DFT results

crystal  case  method  remark  result
surface step CpIr(cod)* + O* → CpIr(cyclo[CH2CH2CHCHCH2CHCHCH])* + OH* on the Ir(100) surface  cod: 1,5-cyclooctadiene  harmonic transition-state theory on rev-vdW-DF2  this method missed its lab check on barriers; an adsorbate's ring lies on the surface, and has nearly left its metal  lg(k_rev/s⁻¹) at 300 °C, site-normalised, unit coverages -27.5
reaction SiH3CH3* → SiH2CH3* + H* on Si-terminated IrSi(011) (axes b < a < c) precovered with 8.9 CH3 per nm²  in-plane cell area 1.57 nm²  harmonic transition-state theory on r²SCAN+rVV10//rev-vdW-DF2  the same calculation in rev-vdW-DF2 missed its lab check on clean surfaces' barriers; the layer has a lower arrangement that the search missed; counts from the reactant's rearranged layer; the top may be too high, as its layer is in a higher form than the reactant's  lg(k_rev/s⁻¹) at 300 °C, site-normalised, unit coverages -14.4; common logarithm of the reaction probability per surface collision from the gas phase at 300 °C, layer blocking not included -19.0
surface dissociation step SiI4* + * → SiI3* + I* on Co/Si-terminated CoSi2(110)  -  harmonic transition-state theory on RPBE//rev-vdW-DF2  -  lg(k_rev/s⁻¹) at 300 °C, site-normalised, unit coverages 0.4; log10 of the fraction of gas-phase collisions with the surface that lead to reaction at 300 °C -6.4
reaction Ni(CH2CHCH2)(Cp)* → Ni(cyclo[CCHCHCHCH])(CH2CHCH2)* + H* on Ni(111)  -  harmonic transition-state theory on optB88-vdW//rev-vdW-DF2  the same calculation in rev-vdW-DF2 missed its lab check on barriers; an adsorbate's ring lies on the surface, and has nearly left its metal  lg(k_rev/s⁻¹) at 300 °C, site-normalised, unit coverages -5.6
the reaction HCl* → Cl* + H* on Al/Rh-terminated RhAl(110) precovered with 6.9 Cl per nm²  1.01 nm² cell  harmonic transition-state theory on r²SCAN+rVV10//rev-vdW-DF2  the same calculation in rev-vdW-DF2 missed its lab check on clean surfaces' barriers  lg(k_rev/s⁻¹) at 300 °C, site-normalised, unit coverages 3.6
cyclo[CH(SiCl2)CHCHCHCH]* → cyclo[CH(SiCl)CHCHCHCH]* + Cl* on Si/Ti-terminated Ti5Si3(0001)  -  harmonic transition-state theory on optB88-vdW//rev-vdW-DF2  the same calculation in rev-vdW-DF2 missed its lab check on barriers; the program warned about an electronic state; the path may rise further; only an estimate, as no saddle converged  lg(k_rev/s⁻¹) at 300 °C, site-normalised, unit coverages 4.2
surface step Al(CH3)3* + RuF5* → Al(CH3)3F* + RuF4* on the Al/Ru-terminated (110) face of RuAl  -  harmonic transition-state theory on r²SCAN+rVV10//rev-vdW-DF2  the same calculation in rev-vdW-DF2 missed its lab check on barriers; a bond is so stretched that an adsorbate may be little more than its pieces; the energy of spin polarization is rev-vdW-DF2's; only an estimate, as no saddle converged; the slab's lower magnetic state isn't used  lg(k_rev/s⁻¹) at 300 °C, site-normalised, unit coverages -2.3
reaction Ru(acac)2(CO)2* + H* → Ru(acac)(CO)2* + Hacac* on Ru(0001)  Hacac: acetylacetone (enol), acac: acetylacetonate  harmonic transition-state theory on RPBE//rev-vdW-DF2  a ligand is bound by another atom than usual; a lower path, on which other bonds change too, may exist; an H atom lies under the surface at this top, so a lower path may exist; only an estimate, as no saddle converged  lg(k_rev/s⁻¹) at 300 °C, site-normalised, unit coverages 4.6
the reaction CH3CH2CH2CH3* → CH3CH2CH2CH2* + H* on Al/Cu-terminated θ-CuAl2(101)  -  harmonic transition-state theory on RPBE//rev-vdW-DF2  -  lg(k_rev/s⁻¹) at 300 °C, site-normalised, unit coverages 0.1; log10 of the fraction of gas-phase collisions with the surface that lead to reaction at 300 °C -20.9
HCOOH* → COOH* + H* on Mo(321) precovered with 7.2 Cl/nm²  in-plane cell area 1.11 nm²  harmonic transition-state theory on r²SCAN+rVV10//rev-vdW-DF2  the same calculation in rev-vdW-DF2 missed its lab check on clean surfaces' barriers; the barrier may be too high, as the path starts above the reactants' lowest state  lg(k_rev/s⁻¹) at 300 °C, site-normalised, unit coverages 1.5
reaction SiH3Cl* → SiH2Cl* + H* on Ru/Si-terminated CsCl-type RuSi(110) precovered with 7.2 Cl per nm²  in-plane cell area 0.97 nm²  harmonic transition-state theory on r²SCAN+rVV10//rev-vdW-DF2  the same calculation in rev-vdW-DF2 missed its lab check on clean surfaces' barriers; the surface itself rearranges; the layer rearranges into a higher form than its reference, and a lower one may exist  lg(k_rev/s⁻¹) at 300 °C, site-normalised, unit coverages 9.0; common logarithm of the reaction probability per surface collision from the gas phase at 300 °C, layer blocking not included -0.1
elementary step SiCl2I* → SiClI* + Cl* over the silicon-terminated (021) facet of C49-phase TiSi2 (axis convention a < c < b)  -  harmonic transition-state theory on rev-vdW-DF2  this method missed its lab check on barriers; the surface itself rearranges; further bonds break past the saddle  lg(k_rev/s⁻¹) at 300 °C, site-normalised, unit coverages 7.1
N2H4* + Br* → NH2NH* + HBr* on the Mo/N-terminated β-Mo2N(001) surface  -  harmonic transition-state theory on RPBE//rev-vdW-DF2  no saddle, and the path may rise further  lg(k_rev/s⁻¹) at 300 °C, site-normalised, unit coverages 12.3
reaction Ni(CH2CHCH2)* + H* → Ni* + CH3CHCH2* on Al-terminated NiAl(100)  -  harmonic transition-state theory on optB88-vdW//rev-vdW-DF2  the same calculation in rev-vdW-DF2 missed its lab check on barriers  lg(k_rev/s⁻¹) at 300 °C, site-normalised, unit coverages 3.5
NH3* + Br* ⟶ NH2* + HBr* on the mixed Sc-Si termination of ScSi(010) with axes c < a < b  -  harmonic transition-state theory on rev-vdW-DF2  this method missed its lab check on barriers  lg(k_rev/s⁻¹) at 300 °C, site-normalised, unit coverages 7.3
WO2* → WO* + O* on Si-terminated tetragonal WSi2(112) with 16.9 preadsorbed Si atoms/nm²  in-plane cell area 1.24 nm²  harmonic transition-state theory on r²SCAN+rVV10//rev-vdW-DF2  the same calculation in rev-vdW-DF2 missed its lab check on clean surfaces' barriers; the surface itself rearranges; the layer rearranges into a lower form than its reference; the layer has a lower arrangement that the search missed  lg(k_rev/s⁻¹) at 300 °C, site-normalised, unit coverages 2.4